Relaxed structures from a DFT study of Zn on Si's site near the interface of amorphous SiO2 on amorphous InGaZnO4 (model 2)

They can include metastable forms and reference structures, such as a clean host or a free molecule. Learned potentials proposed many of the starting structures, and made any amorphous part.

A periodic cell (Ga20In20O150Si34Zn21, charge +1, net moment 1 μB), relaxed in r2SCAN:
245
Lattice="11 0 0 0 11 0 0 0 26.7144" pbc="T T T"
In 8.409 5.722 0.048
In 0.015 9.032 0.091
Zn 9.016 1.183 0.249
O 6.977 1.424 0.159
O 3.533 9.055 0.18
O 7.252 3.917 0.534
Zn 10.742 3.513 0.64
O 6.731 6.87 0.726
O 6.811 9.449 0.913
Zn 5.885 0.124 0.951
O 9.73 10.572 1.069
Ga 2.564 10.496 1.176
Zn 2.668 7.554 1.252
O 9.755 7.842 1.328
Zn 2.362 2.532 1.741
O 3.961 6.225 1.687
O 4.251 0.036 1.839
O 9.55 2.396 1.819
O 1.446 9.162 1.863
O 1.031 4.055 2.041
O 9.094 5.323 2.071
O 1.637 0.835 2.235
Zn 10.717 6.55 2.349
In 8.465 9.196 2.295
Zn 10.582 0.725 2.499
In 7.897 3.424 2.585
In 5.733 6.625 2.567
O 1.497 6.817 2.949
O 3.524 3.304 2.998
In 2.839 5.23 3.185
O 6.611 2.006 3.409
O 7.47 7.617 3.453
Ga 4.602 10.239 3.499
O 9.022 10.813 3.544
O 6.766 5.05 3.629
Ga 1.629 8.566 3.67
O 3.543 8.75 3.732
In 0.074 3.588 3.816
Ga 8.508 5.964 3.824
O 6.423 10.183 3.77
Zn 4.811 2.379 4.033
Zn 1.927 0.826 4.342
O 0.135 1.602 4.263
O 9.152 4.048 4.398
O 4.448 6.234 4.407
O 10.078 6.717 4.419
O 3.893 0.598 4.533
Ga 7.313 0.689 4.507
O 0.892 9.994 4.65
O 1.543 4.635 5.081
Zn 6.919 8.638 5.129
Zn 10.053 10.971 5.211
Ga 5.739 5.128 5.317
Ga 3.739 7.694 5.45
O 1.806 7.761 5.55
O 4.581 3.622 5.62
O 8.664 1.292 5.672
O 5.067 8.995 5.957
O 8.428 9.526 6.008
Ga 2.768 3.616 6.129
In 0.248 6.314 6.128
O 6.653 6.722 6.11
O 6.216 0.948 6.246
O 2.319 1.805 6.234
In 9.049 3.251 6.411
O 7.055 4.214 6.383
In 4.35 0.024 6.539
Ga 1.111 9.451 6.484
O 10.991 10.963 6.937
O 3.986 6.655 7.023
O 9.553 5.306 7.107
Zn 6.129 2.716 7.259
Ga 7.744 5.789 7.306
O 2.708 9.871 7.265
Zn 7.874 0.427 7.358
Ga 0.885 1.492 7.413
O 10.885 3.023 7.427
O 10.883 8.309 7.444
Zn 5.573 7.718 7.502
Ga 9.063 8.824 7.561
O 2.797 4.101 7.891
O 8.034 2.3 8.117
O 1.069 6.085 8.184
O 8.193 7.403 8.331
Ga 2.969 5.946 8.357
O 4.423 0.621 8.582
Zn 0.046 4.482 8.72
O 8.375 10.122 8.739
Zn 3.342 2.501 8.865
O 5.393 3.065 8.997
O 7.181 5.243 9.043
O 5.413 8.76 9.026
O 1.673 1.422 9.074
Ga 0.66 7.808 9.232
In 3.527 9.716 9.193
O 2.57 7.744 9.541
Ga 8.604 2.704 9.806
O 4.158 5.752 9.802
Ga 8.701 6.17 9.803
Ga 5.648 4.651 9.909
O 0.502 9.575 10.018
Zn 9.825 10.56 10.005
O 9.963 1.498 10.123
O 9.482 4.384 10.145
O 10.309 7.071 10.221
In 6.999 8.929 10.311
In 5.268 1.347 10.439
Ga 0.692 1.978 10.507
O 3.671 2.637 10.84
O 1.028 3.812 10.787
O 7.354 2.151 11.077
Ga 3.678 7.078 11.127
O 3.474 10.6 11.068
O 7.858 7.108 11.163
O 6.085 10.622 11.292
O 8.716 9.729 11.486
Ga 2.721 3.919 11.645
O 5.899 4.736 11.735
In 1.545 10.112 11.744
O 5.286 7.872 11.842
Zn 10.566 4.66 11.912
O 0.894 1.103 12.093
O 2.968 5.684 12.227
In 9.636 7.939 12.239
O 2.686 8.263 12.273
In 7.628 0.39 12.42
Zn 6.934 3.392 12.651
O 10.761 6.296 12.833
In 6.66 6.41 12.767
In 4.367 9.637 12.768
Zn 1.442 7.046 13.173
O 0.278 9.06 13.291
O 6.198 1.828 13.438
O 2.551 3.426 13.412
O 8.069 4.745 13.516
O 10.32 3.455 13.589
O 8.98 0.703 13.834
O 8.119 7.611 13.796
O 2.419 10.477 13.804
In 0.93 2.093 13.898
O 5.591 10.482 14.168
In 3.428 5.075 14.269
O 5.239 6.225 14.401
Si 1.11 9.846 14.486
Si 9.162 4.102 14.562
Si 5.611 1.004 14.718
O 0.151 0.07 14.997
O 4.158 1.59 15.143
O 2.124 6.492 15.082
Si 9.507 10.974 15.143
Si 8.105 8.122 15.332
O 8.959 9.48 15.343
O 8.29 3.037 15.425
O 3.967 8.238 15.6
O 1.646 2.479 15.73
O 9.85 5.03 15.72
Si 5.252 7.255 15.693
O 6.533 8.2 15.745
O 1.382 8.901 15.76
O 6.579 1.164 16.019
Si 3.179 2.419 16.105
Si 2.471 7.755 16.059
O 3.864 4.004 16.176
O 9.168 0.789 16.482
Si 7.966 1.861 16.483
O 8.723 7.188 16.469
Si 9.377 5.843 17.045
O 5.063 6.252 16.955
Si 4.654 4.766 17.438
O 3.246 1.879 17.613
O 2.522 7.505 17.643
O 5.942 3.933 17.84
O 8.305 5.027 17.942
O 7.946 2.401 18.002
O 10.554 6.306 18.054
O 0.739 0.865 18.412
Si 7.412 3.822 18.526
Si 2.085 1.769 18.736
O 3.673 4.848 18.704
O 1.56 3.271 19.039
Si 2.486 7.958 19.197
O 9.795 9.956 19.213
O 2.959 9.472 19.455
Si 10.836 0.17 19.578
Si 10.72 6.687 19.636
O 1.025 7.636 19.759
O 2.941 1.067 19.917
O 7.341 3.83 20.135
O 3.535 7.077 20.069
Si 3.849 5.514 20.172
O 9.531 7.588 20.277
O 9.931 1.253 20.408
O 10.8 5.315 20.465
Si 9.197 9.143 20.527
Si 2.538 10.633 20.526
O 0.938 10.56 20.609
Zn 0.96 3.929 20.718
O 5.326 5.338 20.71
O 7.617 9.217 20.923
O 2.698 4.967 21.217
Si 6.514 4.471 21.373
Si 9.404 0.664 21.841
O 1.297 2.477 21.809
O 9.784 10.04 21.8
O 7.78 0.639 21.997
O 3.159 10.485 21.985
O 7.415 5.472 22.228
Si 7.223 10.106 22.249
O 5.805 3.328 22.27
O 5.636 9.962 22.37
O 10.102 1.505 23.019
Si 4.349 10.652 23.042
Si 0.6 2.143 23.195
O 4.786 1.162 23.396
O 9.673 4.939 23.39
O 8.899 7.388 23.379
Si 8.334 5.861 23.497
Si 5.258 2.677 23.627
O 7.844 9.708 23.704
O 1.427 1.104 24.145
O 0.586 3.44 24.175
O 3.924 3.417 24.234
O 0.959 5.985 24.307
Si 8.884 8.663 24.38
O 3.865 9.93 24.402
Si 10.837 4.821 24.48
O 6.428 2.818 24.758
O 7.593 5.608 24.885
O 3.216 7.348 24.854
O 10.292 9.226 24.886
Si 2.051 6.37 25.43
Si 3.997 8.671 25.395
O 5.582 8.335 25.467
Si 1.205 1.238 25.738
Si 3.446 3.53 25.769
O 8.171 8.153 25.782
O 10.258 4.84 26.025
O 2.731 4.96 25.998
O 10.783 1.829 26.237
O 2.378 2.35 26.325
Si 6.355 2.886 26.378
O 1.501 10.787 26.384
Si 6.753 8.223 26.541
O 1.287 7.158 26.625
O 4.757 3.167 26.707

A periodic cell (Ga20In20O150Si34Zn21, charge +2, net moment 2 μB), relaxed in r2SCAN:
245
Lattice="11 0 0 0 11 0 0 0 26.7144" pbc="T T T"
In 8.393 5.704 0.029
O 6.978 1.416 0.149
In 0.025 9.024 0.087
Zn 9.014 1.185 0.235
O 3.539 9.043 0.181
O 7.25 3.903 0.528
Zn 10.746 3.51 0.629
O 6.727 6.86 0.733
Zn 5.871 0.112 0.911
O 6.806 9.441 0.905
O 9.744 10.585 1.076
Zn 2.667 7.543 1.242
Ga 2.57 10.483 1.167
O 9.764 7.868 1.348
Zn 2.363 2.519 1.724
O 3.951 6.208 1.688
O 4.249 0.039 1.832
O 9.557 2.396 1.828
O 1.46 9.152 1.863
O 1.038 4.047 2.033
O 9.094 5.329 2.064
O 1.626 0.825 2.237
Zn 10.714 6.555 2.345
In 8.449 9.199 2.293
Zn 10.56 0.71 2.508
In 7.891 3.423 2.573
In 5.725 6.618 2.564
O 3.489 3.272 3.034
O 1.492 6.812 2.954
In 2.825 5.213 3.173
O 6.617 2.008 3.417
O 7.461 7.614 3.454
Ga 4.607 10.232 3.487
O 9.011 10.807 3.546
O 6.764 5.045 3.626
Ga 1.643 8.561 3.67
O 3.56 8.732 3.728
In 0.06 3.577 3.792
Ga 8.504 5.966 3.814
O 6.424 10.176 3.777
Zn 4.812 2.357 4.028
O 0.119 1.582 4.239
Zn 1.926 0.813 4.338
O 9.149 4.046 4.394
O 4.439 6.208 4.411
O 10.069 6.717 4.425
O 3.89 0.58 4.532
Ga 7.331 0.682 4.493
O 0.912 9.987 4.654
O 1.53 4.623 5.078
Zn 6.92 8.631 5.129
Zn 10.046 10.947 5.227
Ga 5.744 5.122 5.311
Ga 3.744 7.673 5.448
O 4.596 3.595 5.637
O 1.817 7.754 5.558
O 8.659 1.293 5.689
O 5.066 8.977 5.964
O 8.422 9.527 6.022
Ga 2.767 3.605 6.106
In 0.25 6.312 6.115
O 6.655 6.718 6.115
O 6.206 0.932 6.246
O 2.296 1.803 6.217
In 9.028 3.248 6.398
O 7.053 4.214 6.387
Ga 1.119 9.446 6.488
In 4.356 10.994 6.531
O 3.993 6.639 7.032
O 0 10.947 6.954
O 9.551 5.298 7.124
Zn 6.096 2.704 7.207
Zn 7.868 0.41 7.348
Ga 7.74 5.787 7.314
O 2.713 9.875 7.28
Ga 0.874 1.488 7.405
O 10.842 2.998 7.442
O 10.886 8.295 7.443
Zn 5.571 7.714 7.506
Ga 9.068 8.815 7.566
O 2.809 4.077 7.878
O 7.958 2.299 8.131
O 1.072 6.068 8.178
O 8.19 7.398 8.347
Ga 2.966 5.929 8.355
O 4.419 0.643 8.591
Zn 10.987 4.5 8.684
O 8.377 10.118 8.741
Zn 3.372 2.481 8.839
O 5.367 3.076 8.97
O 5.418 8.771 9.025
O 1.693 1.468 9.065
O 7.167 5.236 9.053
Ga 0.666 7.804 9.23
In 3.525 9.705 9.2
O 2.574 7.736 9.54
Ga 8.579 2.698 9.811
O 4.13 5.724 9.819
Ga 8.697 6.166 9.818
Ga 5.642 4.662 9.932
O 0.524 9.586 9.995
Zn 9.836 10.559 9.997
O 9.959 1.504 10.088
O 9.468 4.376 10.15
O 10.312 7.072 10.222
In 7.017 8.923 10.304
In 5.251 1.284 10.485
Ga 0.676 2.006 10.49
O 3.727 2.696 10.799
O 1.032 3.826 10.793
O 7.324 2.133 11.066
Ga 3.676 7.074 11.134
O 3.506 10.621 11.071
O 7.86 7.111 11.173
O 6.101 10.582 11.318
O 8.733 9.735 11.479
Ga 2.718 3.945 11.635
O 5.904 4.728 11.747
In 1.556 10.131 11.726
Zn 10.552 4.648 11.919
O 5.28 7.851 11.857
O 0.902 1.12 12.064
O 2.963 5.693 12.246
In 9.636 7.956 12.25
O 2.684 8.279 12.26
In 7.631 0.374 12.44
Zn 6.945 3.384 12.665
O 10.784 6.308 12.796
In 6.673 6.403 12.784
In 4.369 9.614 12.799
Zn 1.464 7.046 13.182
O 0.276 9.078 13.259
O 6.183 1.818 13.423
O 2.6 3.391 13.386
O 8.111 4.748 13.472
O 10.357 3.48 13.603
O 9.012 0.759 13.806
O 8.141 7.6 13.812
O 2.413 10.502 13.776
In 0.945 2.087 13.885
O 5.612 10.475 14.175
In 3.449 5.047 14.282
O 5.273 6.173 14.418
Si 1.105 9.858 14.458
Si 9.178 4.122 14.562
Si 5.618 1 14.721
O 0.152 0.077 14.985
Si 9.505 0.016 15.126
O 4.162 1.573 15.144
O 2.139 6.485 15.057
Si 8.131 8.134 15.345
O 8.901 9.542 15.296
O 8.275 3.061 15.391
O 3.995 8.226 15.521
O 1.657 2.472 15.717
O 9.84 5.056 15.725
Si 5.262 7.221 15.699
O 1.397 8.897 15.706
O 6.563 8.135 15.781
O 6.593 1.18 16.01
Si 2.498 7.766 16.015
Si 3.187 2.403 16.108
O 3.847 3.987 16.192
O 9.183 0.839 16.464
Si 7.971 1.901 16.474
O 8.851 7.273 16.478
O 4.993 6.245 16.965
Si 9.392 5.876 17.064
Si 4.598 4.764 17.479
O 3.253 1.848 17.612
O 2.551 7.566 17.593
O 5.899 3.947 17.873
O 8.237 5.099 17.891
O 7.952 2.465 17.978
O 10.566 6.238 18.11
O 0.698 0.995 18.474
Si 7.391 3.874 18.517
Si 2.119 1.772 18.749
O 3.59 4.815 18.73
O 1.534 3.304 19.024
Si 2.568 7.995 19.157
O 9.799 9.986 19.228
O 2.979 9.53 19.429
Si 10.809 0.215 19.625
Si 10.812 6.702 19.66
O 1.101 7.668 19.717
O 3.652 7.117 19.941
O 2.944 1.107 19.956
O 7.365 3.872 20.125
Si 3.818 5.542 20.205
O 9.602 7.594 20.276
O 9.878 1.261 20.458
Si 9.218 9.136 20.532
Si 2.543 10.648 20.532
O 0.004 5.404 20.597
O 0.942 10.584 20.601
O 5.338 5.362 20.662
O 7.635 9.172 20.925
Zn 1.208 4.073 20.967
O 2.828 4.916 21.289
Si 6.503 4.5 21.353
O 1.116 2.424 21.774
O 9.784 10.034 21.816
Si 9.356 0.645 21.88
O 7.735 0.594 22.012
O 3.148 10.489 21.994
O 7.404 5.495 22.22
Si 7.202 10.051 22.245
O 5.813 3.344 22.254
O 5.615 9.9 22.361
Si 4.356 10.636 23.035
O 10.031 1.467 23.088
Si 0.53 2.11 23.215
O 4.822 1.145 23.363
O 9.648 4.901 23.395
O 8.934 7.361 23.4
Si 8.324 5.848 23.493
Si 5.266 2.67 23.598
O 7.821 9.66 23.705
O 1.399 1.087 24.144
O 0.579 3.428 24.168
O 3.92 3.381 24.219
O 0.942 5.973 24.304
Si 8.882 8.643 24.386
O 3.873 9.937 24.411
Si 10.822 4.808 24.474
O 6.427 2.813 24.745
O 3.203 7.348 24.849
O 7.569 5.602 24.877
O 10.276 9.242 24.899
Si 2.045 6.359 25.417
Si 3.997 8.663 25.387
O 5.579 8.316 25.465
Si 1.202 1.227 25.737
Si 3.447 3.516 25.75
O 8.177 8.128 25.794
O 10.247 4.831 26.024
O 2.731 4.948 25.978
O 10.784 1.823 26.243
O 2.378 2.337 26.323
Si 6.352 2.877 26.361
O 1.5 10.776 26.386
Si 6.75 8.207 26.537
O 1.284 7.143 26.623
O 4.754 3.158 26.698

A periodic cell (Ga20In20O150Si34Zn21, net moment 2 μB), relaxed in r2SCAN:
245
Lattice="11 0 0 0 11 0 0 0 26.7144" pbc="T T T"
O 6.976 1.422 0.133
In 8.424 5.736 0.066
In 10.994 9.028 0.071
Zn 9.019 1.152 0.241
O 3.53 9.043 0.172
O 7.256 3.917 0.523
Zn 10.742 3.498 0.645
O 6.731 6.872 0.728
O 6.806 9.449 0.906
Zn 5.891 0.131 0.952
O 9.736 10.54 1.016
Zn 2.658 7.546 1.246
Ga 2.556 10.489 1.167
O 9.742 7.805 1.303
Zn 2.374 2.525 1.748
O 3.963 6.232 1.693
O 4.247 0.033 1.819
O 9.542 2.388 1.81
O 1.442 9.149 1.853
O 1.036 4.05 2.041
O 9.092 5.308 2.082
O 1.64 0.829 2.218
In 8.489 9.213 2.272
Zn 10.717 6.549 2.35
Zn 10.574 0.717 2.464
In 7.892 3.421 2.579
In 5.735 6.64 2.574
O 3.546 3.309 2.989
O 1.493 6.81 2.958
In 2.846 5.227 3.19
O 6.614 1.989 3.386
O 7.476 7.621 3.453
Ga 4.579 10.246 3.486
O 6.759 5.051 3.634
O 8.954 10.806 3.556
Ga 1.626 8.567 3.665
O 3.534 8.749 3.731
In 0.066 3.593 3.811
Ga 8.502 5.965 3.826
O 6.382 10.167 3.768
Zn 4.828 2.377 4.038
Zn 1.923 0.826 4.307
O 0.153 1.623 4.28
Ga 7.365 0.65 4.443
O 9.147 4.056 4.404
O 4.446 6.243 4.416
O 10.072 6.723 4.424
O 3.874 0.608 4.517
O 0.902 9.998 4.643
O 1.544 4.632 5.089
Zn 6.897 8.652 5.12
Zn 10.09 0.057 5.165
Ga 5.737 5.13 5.323
Ga 3.728 7.7 5.458
O 4.577 3.629 5.615
O 1.797 7.765 5.555
O 8.648 1.315 5.664
O 5.043 8.998 5.974
Ga 2.769 3.611 6.137
In 0.25 6.319 6.12
O 6.651 6.72 6.123
O 8.331 9.551 6.083
O 6.194 0.953 6.238
O 2.352 1.796 6.276
In 9.039 3.241 6.41
O 7.049 4.214 6.4
In 4.324 0.048 6.527
Ga 1.092 9.466 6.482
O 10.983 10.964 6.945
O 3.979 6.659 7.033
O 9.554 5.301 7.121
Zn 7.862 0.384 7.305
Zn 6.14 2.69 7.262
Ga 7.738 5.783 7.32
O 2.695 9.875 7.27
Ga 0.888 1.482 7.42
O 10.882 3.014 7.427
O 10.867 8.308 7.443
Zn 5.571 7.728 7.498
Ga 9.048 8.823 7.574
O 2.799 4.106 7.899
O 8.037 2.272 8.121
O 1.064 6.09 8.185
Ga 2.967 5.945 8.365
O 8.194 7.394 8.352
O 4.422 0.611 8.59
Zn 0.002 4.501 8.678
O 8.37 10.118 8.773
Zn 3.338 2.5 8.87
O 5.393 3.06 8.999
O 1.666 1.431 9.092
O 7.184 5.233 9.064
O 5.412 8.728 9.054
Ga 0.656 7.807 9.227
In 3.535 9.706 9.184
O 2.568 7.738 9.548
Ga 8.602 2.702 9.798
O 4.154 5.744 9.817
Ga 8.701 6.171 9.818
Ga 5.645 4.641 9.918
O 0.508 9.577 10.009
Zn 9.838 10.569 9.998
O 9.489 4.384 10.146
O 9.959 1.504 10.157
O 10.314 7.072 10.235
In 7.03 8.948 10.293
In 5.271 1.339 10.432
Ga 0.688 1.995 10.52
O 1.038 3.815 10.832
O 3.684 2.637 10.852
O 7.355 2.161 11.079
Ga 3.682 7.076 11.133
O 3.489 10.588 11.067
O 7.861 7.121 11.176
O 6.1 10.622 11.299
O 8.735 9.739 11.499
Ga 2.733 3.912 11.667
O 5.902 4.738 11.748
In 1.554 10.12 11.729
Zn 10.572 4.671 11.916
O 5.278 7.86 11.876
O 0.905 1.108 12.102
O 2.976 5.682 12.246
In 9.641 7.947 12.248
O 2.679 8.263 12.274
In 7.654 0.404 12.404
Zn 6.944 3.397 12.657
In 6.667 6.416 12.776
In 4.375 9.634 12.772
O 10.759 6.301 12.851
Zn 1.453 7.03 13.163
O 0.271 9.085 13.271
O 6.217 1.824 13.442
O 2.576 3.42 13.439
O 8.091 4.756 13.507
O 10.34 3.47 13.613
O 8.99 0.734 13.834
O 8.125 7.616 13.819
O 2.422 10.491 13.795
In 0.942 2.098 13.905
O 5.594 10.476 14.182
In 3.454 5.074 14.282
O 5.274 6.195 14.433
Si 1.109 9.857 14.465
Si 9.173 4.121 14.571
Si 5.63 1 14.718
O 0.153 0.072 15.001
Si 9.508 -0.001 15.143
O 4.179 1.594 15.143
O 2.135 6.488 15.072
O 8.925 9.521 15.345
O 8.278 3.061 15.417
Si 8.12 8.131 15.353
O 3.986 8.232 15.562
O 9.851 5.04 15.742
Si 5.26 7.237 15.715
O 1.389 8.9 15.725
O 1.66 2.44 15.751
O 6.553 8.163 15.797
O 6.595 1.164 16.022
Si 2.485 7.764 16.03
Si 3.198 2.412 16.107
O 3.852 4 16.198
O 9.187 0.829 16.481
Si 7.972 1.888 16.481
O 8.806 7.236 16.483
O 5.012 6.252 16.981
Si 9.399 5.864 17.072
Si 4.611 4.769 17.483
O 3.289 1.86 17.616
O 2.527 7.547 17.609
O 5.917 3.952 17.872
O 8.273 5.072 17.927
O 7.945 2.44 17.992
O 10.575 6.268 18.098
O 0.725 0.997 18.466
Si 7.401 3.856 18.529
Si 2.145 1.779 18.744
O 3.609 4.812 18.737
O 1.57 3.309 19.025
Si 2.561 7.974 19.172
O 9.819 9.995 19.209
O 2.975 9.514 19.431
Si 10.828 0.224 19.611
Si 10.806 6.683 19.669
O 1.101 7.649 19.75
O 2.967 1.095 19.944
O 3.663 7.111 19.945
O 7.365 3.844 20.138
Si 3.828 5.533 20.22
O 9.598 7.604 20.262
O 9.891 1.27 20.437
Si 9.228 9.147 20.511
Si 2.552 10.644 20.525
O 5.364 5.371 20.648
O 10.957 5.372 20.568
O 0.951 10.594 20.598
O 7.642 9.198 20.897
Zn 1.209 4.088 20.963
O 2.845 4.911 21.297
Si 6.5 4.486 21.356
O 1.141 2.425 21.767
O 9.792 10.047 21.793
Si 9.37 0.658 21.861
O 7.748 0.612 21.988
O 3.162 10.483 21.985
O 5.79 3.331 22.242
O 7.396 5.46 22.248
Si 7.218 10.068 22.228
O 5.63 9.917 22.345
Si 4.365 10.635 23.033
O 10.044 1.476 23.07
Si 0.547 2.117 23.204
O 4.822 1.143 23.369
O 9.653 4.909 23.407
O 8.894 7.362 23.372
Si 8.322 5.842 23.511
Si 5.261 2.671 23.601
O 7.845 9.68 23.679
O 1.407 1.092 24.136
O 0.585 3.432 24.157
O 3.916 3.382 24.216
O 0.951 5.971 24.299
Si 8.89 8.642 24.366
O 3.879 9.925 24.396
Si 10.83 4.809 24.482
O 6.429 2.827 24.735
O 3.209 7.346 24.837
O 10.307 9.188 24.848
O 7.592 5.609 24.908
Si 2.05 6.362 25.415
Si 3.997 8.661 25.39
O 5.58 8.319 25.462
Si 1.208 1.23 25.734
Si 3.449 3.518 25.752
O 8.169 8.16 25.774
O 10.263 4.83 26.031
O 2.74 4.953 25.973
O 10.789 1.826 26.231
O 2.383 2.342 26.312
Si 6.363 2.89 26.358
O 1.51 10.777 26.366
Si 6.752 8.223 26.538
O 1.288 7.145 26.614
O 4.763 3.167 26.686

A periodic cell (Ga20In20O150Si34Zn21, charge +2), relaxed in r2SCAN:
245
Lattice="11 0 0 0 11 0 0 0 26.7144" pbc="T T T"
In 8.372 5.748 0.01
In 10.964 9.027 0.038
O 6.949 1.427 0.099
Zn 8.947 1.124 0.191
O 3.532 9.012 0.205
O 7.251 3.923 0.484
O 6.737 6.918 0.697
Zn 10.624 3.907 0.91
O 6.824 9.495 0.904
O 9.772 10.589 0.944
Zn 5.891 0.166 0.994
Zn 2.634 7.511 1.24
Ga 2.585 10.444 1.22
O 9.729 7.841 1.301
O 9.576 2.391 1.58
O 3.985 6.227 1.673
Zn 2.374 2.52 1.836
O 4.26 0.015 1.857
O 1.416 9.138 1.851
O 9.187 5.26 1.959
O 1.651 0.818 2.179
O 1.082 4.053 2.15
In 8.486 9.251 2.276
Zn 10.592 0.76 2.426
Zn 10.729 6.667 2.398
In 7.926 3.365 2.532
In 5.759 6.644 2.555
O 1.537 6.819 2.942
O 3.612 3.321 2.982
In 2.899 5.237 3.199
O 6.647 1.95 3.349
O 7.531 7.587 3.423
Ga 4.626 10.224 3.523
O 8.99 10.852 3.511
O 6.804 5.027 3.576
Ga 1.659 8.574 3.672
O 3.561 8.737 3.72
Ga 8.537 5.912 3.784
O 6.439 10.141 3.763
Zn 4.863 2.356 4.045
In 0.172 3.633 3.988
O 0.172 1.626 4.222
Zn 1.946 0.819 4.336
O 9.166 4.006 4.321
O 4.496 6.241 4.4
O 10.12 6.64 4.384
O 3.91 0.595 4.534
Ga 7.394 0.64 4.46
O 0.933 10.009 4.643
Zn 10.118 0.041 5.149
O 1.634 4.684 5.13
Zn 6.952 8.614 5.119
Ga 5.785 5.124 5.298
Ga 3.756 7.691 5.455
O 1.82 7.772 5.545
O 4.631 3.621 5.616
O 8.689 1.308 5.669
O 5.082 8.988 5.948
O 8.404 9.532 6.04
O 6.676 6.715 6.102
O 6.236 0.949 6.224
O 2.349 1.822 6.235
Ga 2.836 3.621 6.165
In 0.272 6.356 6.157
In 9.045 3.243 6.403
O 7.086 4.21 6.374
In 4.383 0.018 6.545
Ga 1.125 9.479 6.491
O 0.016 10.976 6.932
O 3.997 6.652 7.024
O 9.572 5.306 7.061
Zn 7.908 0.397 7.321
Zn 6.158 2.697 7.255
Ga 7.766 5.789 7.308
O 2.735 9.87 7.268
Ga 0.908 1.5 7.406
O 10.907 3.036 7.381
O 10.899 8.309 7.44
Zn 5.589 7.718 7.496
Ga 9.072 8.825 7.569
O 2.835 4.106 7.921
O 8.038 2.283 8.123
O 1.081 6.079 8.196
O 8.222 7.386 8.336
Ga 2.987 5.959 8.376
O 4.443 0.618 8.595
Zn 0.042 4.478 8.696
O 8.391 10.116 8.758
Zn 3.373 2.497 8.886
O 5.404 3.062 8.992
O 7.203 5.227 9.043
O 5.438 8.756 9.026
O 1.694 1.454 9.072
Ga 0.673 7.807 9.245
In 3.546 9.703 9.198
O 2.584 7.731 9.545
Ga 8.613 2.692 9.811
O 4.184 5.757 9.813
Ga 8.715 6.163 9.817
Ga 5.666 4.65 9.916
O 0.526 9.575 10.02
Zn 9.844 10.555 10.015
O 9.981 1.495 10.119
O 9.508 4.375 10.13
O 10.323 7.07 10.235
In 7.025 8.928 10.313
In 5.295 1.323 10.451
Ga 0.706 1.973 10.517
O 1.053 3.795 10.824
O 3.713 2.633 10.856
O 7.363 2.139 11.085
Ga 3.693 7.059 11.147
O 3.492 10.585 11.074
O 7.866 7.102 11.172
O 6.104 10.603 11.319
O 8.739 9.725 11.502
Ga 2.74 3.893 11.679
O 5.911 4.725 11.743
In 1.563 10.094 11.757
Zn 10.584 4.652 11.912
O 5.295 7.855 11.863
O 0.916 1.087 12.098
O 2.983 5.662 12.247
In 9.64 7.932 12.256
O 2.696 8.245 12.28
In 7.649 0.382 12.437
Zn 6.927 3.376 12.668
O 10.769 6.286 12.836
In 6.666 6.4 12.782
In 4.389 9.625 12.776
Zn 1.446 7.042 13.191
O 0.299 9.031 13.313
O 6.195 1.808 13.46
O 2.582 3.394 13.451
O 8.082 4.739 13.498
O 10.339 3.458 13.601
O 9.026 0.739 13.819
O 8.117 7.608 13.809
O 2.439 10.455 13.815
In 0.928 2.078 13.902
O 5.599 10.457 14.199
In 3.438 5.072 14.286
O 5.251 6.202 14.437
Si 1.132 9.825 14.502
Si 9.164 4.1 14.556
Si 5.626 0.978 14.746
O 0.169 0.05 15.001
O 2.125 6.481 15.097
Si 9.523 10.992 15.132
O 4.178 1.553 15.216
Si 8.111 8.133 15.341
O 8.91 9.525 15.321
O 8.274 3.038 15.404
O 9.832 5.024 15.727
Si 5.263 7.218 15.741
O 3.978 8.203 15.669
O 1.64 2.413 15.754
O 6.55 8.153 15.798
O 1.405 8.897 15.79
O 6.611 1.139 16.037
Si 3.174 2.404 16.123
Si 2.472 7.73 16.095
O 3.838 3.983 16.206
O 9.211 0.821 16.473
Si 7.988 1.869 16.479
O 8.815 7.245 16.465
Si 9.344 5.846 17.041
O 5.064 6.205 16.999
Si 4.635 4.729 17.475
O 3.21 1.895 17.666
O 2.482 7.451 17.677
O 5.892 3.85 17.882
O 8.181 5.074 17.865
O 7.986 2.428 17.993
O 10.495 6.201 18.112
O 0.668 0.898 18.429
O 1.511 4.12 18.4
Si 7.392 3.829 18.514
Si 2.075 1.645 18.744
O 3.65 4.785 18.749
Si 2.426 7.873 19.24
O 9.647 10.058 19.187
O 1.448 3.196 19.302
O 2.914 9.398 19.515
Si 10.752 0.183 19.596
Si 10.613 6.682 19.668
O 0.926 7.637 19.763
O 2.833 1.023 20.003
O 7.376 3.847 20.126
O 3.398 6.958 20.131
O 9.389 7.64 20.147
Si 3.814 5.412 20.273
O 9.958 1.31 20.486
Si 9.053 9.167 20.457
O 5.372 5.389 20.613
O 0.852 10.506 20.583
Si 2.455 10.538 20.573
O 10.656 5.429 20.657
O 7.486 9.221 20.896
Si 6.508 4.503 21.329
O 2.94 4.578 21.319
Zn 1.181 4.858 21.333
O 9.666 10.043 21.744
Si 9.265 0.647 21.804
O 7.645 0.65 21.876
O 3.051 10.447 22.044
O 5.788 3.354 22.222
O 7.368 5.51 22.217
Si 7.112 10.118 22.219
O 5.536 9.946 22.393
O 9.844 1.405 23.108
Si 4.27 10.666 23.067
O 4.718 1.191 23.348
O 8.787 7.498 23.307
O 9.633 5.094 23.378
Si 8.267 5.965 23.465
Si 5.229 2.704 23.571
O 7.8 9.82 23.675
O 0.454 3.478 23.789
O 1.462 1.121 24.027
Si 0.043 1.94 23.975
O 3.912 3.451 24.209
O 1.026 5.928 24.227
Si 8.845 8.754 24.331
Si 10.815 4.856 24.404
O 3.812 9.98 24.459
O 6.407 2.83 24.706
O 3.231 7.354 24.839
O 10.286 9.267 24.802
O 7.555 5.689 24.866
Si 2.068 6.366 25.399
O 5.585 8.392 25.448
Si 3.994 8.683 25.41
O 10.798 1.697 25.636
Si 1.411 1.133 25.664
Si 3.46 3.544 25.747
O 8.171 8.239 25.748
O 10.275 4.769 25.946
O 2.715 4.953 25.994
O 2.385 2.337 26.268
Si 6.349 2.897 26.328
O 1.565 10.737 26.371
Si 6.759 8.282 26.524
O 1.257 7.143 26.564
O 4.756 3.172 26.68
